Calculated properties

compound  space group  case  theory  volume [Å³/atom]
YbPt$_{5}$  Cm, No. 8  -  PBEsol  16.7
Rh2Pt3Cu2  R3m  at 4 GPa  PET-MAD-S 1.6 (machine-learned potential)  13.7
MgHgGe2As4  I-4  -  r²SCAN  25.0
Sc6AlN7  I4/mmm  at 6 GPa  PET-OMat-S (machine-learned potential)  10.9
LuNiGa$_{5}$  P4/mmm, No. 123  +1.5% (001) biaxial strain  PBEsol  16.7
LaAgGa  P6$_{3}$/mmc, No. 194  -  PBEsol  22.8
TiRh4In3  I4/mmm  -  r²SCAN  16.1
Ba3Au2Zn2P4  P-3m1  -2% biaxial strain in the (0001) plane  optPBE-vdW  24.4